{"formula": "pristine Nb(110)", "case": "ordered monolayer of the amine C8H19N (R-NH2 → RNH2*, R = octyl), areal density 5.21 nm⁻², 2-molecule supercell", "xc": "rev-vdW-DF2", "remark": "not checked against measurements", "average reaction energy per adsorbate (uncoated surface and gas as reference, negative = favourable) [eV]": -1.43, "ΔE_rxn per unit area (vs uncoated surface + gas, negative if exothermic) [eV/nm²]": -7.5, "bare-substrate work function [eV]": 4.69}
{"formula": "bare NiAl(110)", "case": "ordered monolayer of the thiol C18H38S (R-SH → RS* + ½ H2, R = octadecyl), 4.33 molecules per nm², 1 per cell", "xc": "BEEF-vdW on rev-vdW-DF2 geometries", "remark": "not checked against measurements", "average reaction energy per adsorbate (uncoated surface and gas as reference, negative = favourable) [eV]": -2.01, "bare-substrate work function [eV]": 4.93}
{"formula": "bare Pt(111)", "case": "ordered monolayer of the phosphonic acid C11H25O3P (R-PO(OH)2 → RPO3H* + ½ H2, R = undecyl), 4.28 molecules per nm², 2 per cell", "xc": "BEEF-vdW on rev-vdW-DF2 geometries", "remark": "not checked against measurements", "average reaction energy per adsorbate (uncoated surface and gas as reference, negative = favourable) [eV]": -1.04, "bare-substrate work function [eV]": 5.92}
{"formula": "bare (100) surface of TiC", "case": "ordered monolayer of the thiol C4H10S (R-SH → RS* + ½ H2, R = butyl), areal density 4.29 nm⁻², 2-molecule supercell", "xc": "BEEF-vdW on rev-vdW-DF2 geometries", "remark": "not checked against measurements", "average reaction energy per adsorbate (uncoated surface and gas as reference, negative = favourable) [eV]": -0.58, "bare-substrate work function [eV]": 4.65}
{"formula": "bare rutile SnO2(110)", "case": "ordered monolayer of the carboxylic acid C7H5F9O2 (R-COOH → RCOO* + H*, R = 1H,1H,2H,2H-perfluorohexyl, H* on a surface anion), 1.86 molecules per nm², 2 per cell", "xc": "rev-vdW-DF2", "remark": "not checked against measurements; sensitive to the slab's thickness", "average reaction energy per adsorbate (uncoated surface and gas as reference, negative = favourable) [eV]": -3.03, "ΔE_rxn per unit area (vs uncoated surface + gas, negative if exothermic) [eV/nm²]": -5.7}
{"formula": "pristine Cu(110)", "case": "ordered monolayer of the amine C10H6F17N (R-NH2 → RNH2*, R = 1H,1H,2H,2H-perfluorodecyl), areal density 3.72 nm⁻², 2-molecule supercell", "xc": "r2SCAN+rVV10 on rev-vdW-DF2 geometries", "remark": "not checked against measurements; a thicker slab binds a little more weakly", "average reaction energy per adsorbate (uncoated surface and gas as reference, negative = favourable) [eV]": -1.88}
{"formula": "bare Ni(111)", "case": "ordered monolayer of the alkyne C14H26 (R-C≡CH → RCC* + ½ H2, R = dodecyl), 3.85 molecules per nm², 1 per cell", "xc": "BEEF-vdW on rev-vdW-DF2 geometries", "remark": "not checked against measurements", "average reaction energy per adsorbate (uncoated surface and gas as reference, negative = favourable) [eV]": -2.07, "bare-substrate work function [eV]": 5.28}
{"formula": "bare rutile TiO2(110)", "case": "ordered monolayer of the amine C6H7N (R-NH2 → RNH2*, R = phenyl), 5.23 molecules per nm², 2 per cell", "xc": "r2SCAN+rVV10 on rev-vdW-DF2 geometries", "remark": "not checked against measurements; sensitive to the slab's thickness; not every molecule is bonded to the surface", "average reaction energy per adsorbate (uncoated surface and gas as reference, negative = favourable) [eV]": -1.19}